1. clean (111) surface of copper in comparison with amorphous SiO2 bearing 4.1 OH per square nanometer, initial uptake of (cyclopentadienyl)tris(dimethylamido)hafnium after the inhibitor aniline (100 Pa; a full layer wherever it stays), precursor at 10 Pa: transition-state theory on rev-vdW-DF2//r2SCAN+rVV10 (no better than guessing on published processes) (remark: this method missed its lab check on sticking probabilities; first steps on ideal surfaces, not a film's selectivity; one patch of a glass that a learned potential made; the slab has a lower form; this approach missed its lab check on selectivity; uptake on Cu(111) is rough) log10 of the uptake rate ratio of Cu(111) to SiO2 at 150 °C -1.6, log10 of the uptake rate ratio of Cu(111) to SiO2 at 250 °C -2.5, log10 of the uptake rate ratio of Cu(111) to SiO2 at 350 °C -3.1
2. fragmentation of surface-bound Rh(cyclo[CCHCHCHCH]) into Rh and cyclo[CCHCHCHCH] adsorbates on the (110) face of RhAl (Al/Rh-terminated): rev-vdW-DF2 (remark: this method puts whole depositions too far uphill) reaction energy with each species adsorbed separately 0.59 eV
3. dissociative electron capture by gaseous SnHI3 to give SnI3⁻ and atomic hydrogen: ωB97M-V//ωB97X-D3(BJ) (remark: not checked against measurements) thermochemical threshold Eth(0 K) -1.22 eV
4. dissociative electron capture by gaseous SnH2Br2 to give SnHBr2⁻ and atomic hydrogen: r2SCAN-D4//ωB97X-D3(BJ) (remark: not checked against measurements) thermochemical threshold Eth(0 K) -0.36 eV
5. gaseous tin tetrafluoride (SnF4), F atom (bonded to Sn; one of 4 alike), isolated molecule: RPBE ΔSCF on r2SCAN+rVV10 geometries F 1s photoelectron peak position on a vacuum-referenced binding-energy scale calibrated with one experimental line 692.71 eV, F 1s core-level shift (CLS) from the line of F bound to H in gas-phase HF -1.60 eV
6. Hf2Si2O5N2 (amorphous), reaction Hf-O + H2O → Hf-OH + H-O of one molecule with one Hf-O bond, at one 1.89 Å bond picked as typical, with the attacked Hf bonded to 3 O and 2 N, and the leaving O to 1 Si and 1 Hf at an angle of 157° to the bond, with the molecule beside it, before it reacts: r2SCAN+rVV10 (remark: a learned potential made the glass) d(Hf–O) between the attacked and leaving atoms 1.89 Å, distance between the attacked Hf and the O of the molecule 2.41 Å, separation of the migrating hydrogen from the molecule-derived oxygen 0.97 Å, distance between the leaving O and the transferred H 2.58 Å
7. β-Si3N4(0001) with 6.0 OH and 6.0 NH per nm², carrying the product of Mo(CO)6 → Mo(CO)5* + CO, reaction Mo(CO)5* + H2 → Mo(CO)5(H2) (which leaves the surface), 1.50 nm² cell: r2SCAN+rVV10 (remark: not checked against measurements; the slab has a lower form) ΔEr for forming the adsorbed products from the non-interacting reactants -0.06 eV, E(separated products) − E(separated reactants) 0.51 eV, E_des of the gaseous product 0.57 eV
8. the aqueous reaction Br2 + In(OH)2(NH2)(H2O) → NH2Br + InBr(OH)2(H2O), undissociated molecules at 1 mol/L in pure water, no explicit solvent: PBE0-D3(BJ)/SMD//B3LYP-D4 (remark: checked against only a few measurements) free energy of reaction ΔGr (T = 25 °C) -23.7 kJ/mol